transition state of the gas-phase ligand exchange SiH2(CH3)(N(CH3)2) + AlH3 → SiH3N(CH3)2 + AlH2(CH3), on the singlet potential energy surface; ωB97X-D3(BJ); bond-breaking Si···C distance: 2.29 Å; Mayer bond index of the breaking Si···C bond: 0.49; bond-breaking Al···H distance: 1.67 Å; Mayer bond index of the breaking Al···H bond: 0.44; incipient Si–H bond distance: 1.67 Å; Mayer bond order between the bond-forming Si and H atoms: 0.42
second intermediate in the aqueous cleavage of the Si-C bond of SiF3-C6H5 (a cluster model of a low-k film, as made or after a plasma) by HF2⁻, 3 further explicit waters, etchant at 1 mol/L, associative path; at this point: adduct; B3LYP-D4/C-PCM; Si–C_LG distance (LG: leaving group): 1.933 Å
second transition state of water-phase Si-C scission in the low-k organosilicate model Si(OH)F₂-CH₃ by NH₂O⁻, 3 further explicit waters, etchant at 1 mol/L, associative path; at this point: Si-C breaks and H transfer; B3LYP-D4/C-PCM; Si–C_LG distance (LG: leaving group): 2.315 Å; imaginary frequency magnitude: 1168 cm-1
product complex in the Rh(CH₂CHCH₂)₂(SiCl₃) + SiCl₃CH₂CHCH₂ silylation channel of the gas-phase Rh(CH₂CHCH₂)₃ + Si₂Cl₆ reaction, singlet spin state; ωB97X-D3(BJ); Si-C internuclear distance for the bond formed in going from reactants to products: 1.85 Å; Mayer bond order (MBO) of the Si–C bond created during the reaction: 1.10
the transition state of the gas-phase insertion Si(CH3)4 + SiCl2 → CH3Si(CH3)2SiCl2CH3, singlet path; ωB97X-D3(BJ); bond-breaking Si···C distance: 2.24 Å; Mayer bond index of the breaking Si···C bond: 0.46; d(Si–Si) of the forming bond: 2.41 Å; Mayer bond order for the newly forming silicon–silicon bond: 0.70; incipient Si–C bond distance: 2.12 Å; Mayer bond order between the bond-forming Si and C atoms: 0.69